Computed values

monoclinic InAsTe₃ in P2₁/c | HSE06 | calculated bandgap energy 1.27 eV
Y3CuGe2 in Pnma, (101) surface | r2SCAN+rVV10 | γ_surf 1.31 J/m²
La3Cu11 in Immm | r2SCAN+rVV10 | theoretical density 7.99 g/cc | energy above the convex hull of competing phases 22 meV/atom | E_coh 4.27 eV per atom | DOS at the Fermi level 0.39 per eV per atom
V8C7 in P4332, interstitial Ni | r2SCAN | binding energy of a single interstitial Ni atom -2.65 eV | change in cell volume induced by one extra nickel atom 7.4 Å³ | Δμ_tot of the cell upon incorporation of a single Ni atom 0.00 Bohr magnetons
monoclinic CaFe₂I₈(010) surface in C2/m | r2SCAN | γ_surf 0.03 J/m²
hexagonal triniobium aluminide(0001) surface in P6₃/mmc | r2SCAN (remark: perhaps lowered by a distortion) | γ_surf 1.90 J/m²
monoclinic Bi₃AsTe₂ in C2/c | HSE06 with spin-orbit coupling | calculated bandgap energy 0.00 eV
alpha-bismuth tantalate, Mo_Ta | r2SCAN, against HSE06's band edges | donor depth below E_c 1.47 eV | defect acceptor level above the valence band edge 3.38 eV | ionisation energy of the defect's deepest level with respect to the closer band edge 1.47 eV
monoclinic Hf₅TaN₆ in C2/m, compare: mixture | LDA against the same mixture relaxed again | formation energy with respect to competing phases (LDA) 53 meV/atom
orthorhombic scandium vanadate in Cmcm | r2SCAN+U | E_f -3.05 eV per atom
rhombohedral Ge₄As₂Te₇ in R3̄m | r2SCAN+rVV10 | cell volume per atom 27.1 Å³ per atom
hexagonal Ti₁₀Ga₃Sb₃ in P6̄2m | r2SCAN+rVV10 | cell volume per atom 17.4 Å³ per atom
monoclinic CaYBiSe₄ in P2/m | HSE06 | E_f -1.52 eV per atom
orthorhombic YIrZn₂ in Cmcm | r2SCAN | net magnetic moment μ 0.00 μB/atom
monoclinic BaGe(AsO₄)₂ in C2/m | HSE06 | calculated minimum vertical gap between the valence and conduction bands 5.24 eV | calculated SOC-corrected band gap 5.13 eV | theoretical density 4.76 g/cc | energy above the convex hull of competing phases -6 meV/atom
tetragonal TiTaSi in I4/mmm | r2SCAN | theoretical density 9.13 g/cc | energy above the convex hull of competing phases 76 meV/atom | E_coh 6.37 eV per atom | DOS at the Fermi level 0.40 per eV per atom
LiYW2O8 in P2/c | r2SCAN | cell volume per atom 12.2 Å³ per atom
tetragonal Rb₂₄MgCd₇I₄₀ in I4̄m2 | HSEsol | calculated SOC-corrected band gap 3.50 eV | theoretical density 4.21 g/cc | energy above the convex hull of competing phases 16 meV/atom
orthorhombic Sc₄BSe₃ in Cmmm | r2SCAN | modulus of rigidity 63 GPa | Young's modulus of elasticity 153 GPa
orthorhombic SrSc₂Pt₃(201) surface in Pnma | r2SCAN | work function Φ 2.53 eV
orthorhombic LaFe₃Al₂(201) surface in Cmmm | r2SCAN | work function Φ 3.59 eV
Sc2TaN3 in Pnma | r2SCAN+rVV10 | theoretical density 7.99 g/cc | energy above the convex hull of competing phases 86 meV/atom | E_coh 7.16 eV per atom | DOS at the Fermi level 0.25 per eV per atom
monoclinic Ca₂Sn₃O₈ in C2/m | HSE06 | cell volume per atom 13.8 Å³ per atom
monoclinic NiIrSb₆ in C2/m | r2SCAN+rVV10 | net magnetic moment μ 0.00 μB/atom